Calculated properties

Task: estimate the DFT-r2SCAN result for RhSn4 (space group Ccce).
Answer: interband part of Im ε(ω) at a photon energy of 0.5 eV 67, interband part of Im ε(ω) at a photon energy of 0.75 eV 60, interband part of Im ε(ω) at a photon energy of 1 eV 41, interband part of Im ε(ω) at a photon energy of 1.25 eV 34, interband part of Im ε(ω) at a photon energy of 1.5 eV 32 and interband part of Im ε(ω) at a photon energy of 2 eV 34

Q: What does DFT-r2SCAN give for Ca2Rh3Bi4 (space group Fmmm)?
A: The V/N is 24.5 Å3/atom.

Q: What does DFT-r2SCAN give for Nb2MoCr (space group P4/mmm)?
A: The principal EFG component V_zz at the Nb site is -0.19 ×10²¹ V/m², the niobium electric field gradient (EFG) asymmetry parameter is 0.00, the abs(C_Q) for Nb is 1.50 MHz, the Nb NQR frequency ν_NQR (highest line) is 0.250 MHz, the principal EFG component V_zz at the Cr site is -1.01 ×10²¹ V/m² and the chromium electric field gradient (EFG) asymmetry parameter is 0.00.

Task: estimate the DFT-r2SCAN result for ScHfRuGa (space group P4mm).
Answer: absorption cross section per particle volume (C_abs/V) for a small sphere immersed in water, 400 to 700 nm 11 μm²/μm³ and absorption cross section per particle volume (C_abs/V) for a small sphere immersed in water, 700 to 1350 nm 2.9 μm²/μm³

Q: What does DFT-r2SCAN give for PtAu6In (space group Amm2)?
A: The second-order elastic constant C44 is 35.7 GPa, the second-order elastic constant C55 is 22.6 GPa and the second-order elastic constant C66 is 15.4 GPa.

Q: What does r²SCAN+rVV10 give for Fr2LiTmAt6 (space group Fm-3m)?
A: The E_form is -1.39 eV atom⁻¹.

Q: What does r²SCAN+rVV10 give for C13H18Cl2FeN4O (space group P1)?
A: The second-order elastic constant C24 is -0.6 GPa, the second-order elastic constant C25 is -0.4 GPa, the second-order elastic constant C26 is -3.1 GPa, the second-order elastic constant C34 is 0.9 GPa, the second-order elastic constant C35 is 0.7 GPa and the second-order elastic constant C36 is -2.9 GPa.

Q: What does r²SCAN+rVV10 shifted to the HSE06 gap give for TlInPaCl6 (space group P-31c)?
A: The refractive index for 589 nm light polarised normal to the c axis is 1.83 and the real part of the refractive index for E ∥ c at 589 nm is 1.77.

Task: estimate the DFT-r2SCAN result for ZrRh2Au (space group P4/mmm).
Answer: saturation magnetisation μ_0M_s 0.066 T and spin polarization ratio at the Fermi level -32 %

Q: What does r²SCAN+U give for MnGaTaO6 (space group P42nm)?
A: The ∂E_g/∂p is 25.1 meV/GPa, the calculated band gap volume deformation potential is -5.87 eV, the calculated rate of change of the minimum vertical gap with the natural logarithm of volume is -5.87 eV, the d ln M/d ln V is 0.55 and the K is 234 GPa.

Task: estimate the r²SCAN+rVV10 result for AgAu2F8 (space group P-1).
Answer: Au–F nearest-neighbor distance 1.91 Å and Ag–F nearest-neighbor distance 2.09 Å

Task: estimate the DFT-r2SCAN result for La3Co7Pd2 (space group R-3m).
Answer: plasma frequency 1.65 eV, rms electron group velocity at E_F 2.46 ×10⁵ m/s, ρ·λ 48.0 ×10⁻¹⁶ Ω m², minimum plasma frequency 0.77 eV, largest principal value of ω_p 1.94 eV and product of bulk resistivity and mean free path (ρ_0λ) along the optimal axis 35.5 ×10⁻¹⁶ Ω m²

Q: What does DFT-r2SCAN give for NbCo4Ir (space group F-43m)?
A: The D(E_F) is 0.81 per eV per atom.

Q: What does DFT-r2SCAN give for LaMg5Ge2 (space group Immm)?
A: The interband part of Im ε(ω) at a photon energy of 0.5 eV is 56, the interband part of Im ε(ω) at a photon energy of 0.75 eV is 54, the interband part of Im ε(ω) at a photon energy of 1 eV is 37, the interband part of Im ε(ω) at a photon energy of 1.25 eV is 28, the interband part of Im ε(ω) at a photon energy of 1.5 eV is 26 and the interband part of Im ε(ω) at a photon energy of 2 eV is 18.

Q: What does DFT-r2SCAN give for Cu2BeSnSe4 (space group I-4)?
A: The m*_DOS (electrons) is 0.12 m0, the effective DOS N_c (T = 300 K) is 1.1e+18 per cm³, the energy offset of the second conduction band from the first is 1.53 eV, the effective hole mass is 0.82 m0, the density-of-states mass m_d* for holes is 1.9 m0 and the effective density of states in the valence band at 300 K is 6.7e+19 per cm³.

Task: estimate the DFT-r2SCAN result for AcCrPoO6 (space group P-31c).
Answer: principal EFG component V_zz at the Po site 8.88 ×10²¹ V/m², polonium electric field gradient (EFG) asymmetry parameter 0.26, principal EFG component V_zz at the O site 9.70 ×10²¹ V/m², oxygen electric field gradient (EFG) asymmetry parameter 0.57, abs(C_Q) for O 6.01 MHz and O NQR frequency ν_NQR (highest line) 1.71 MHz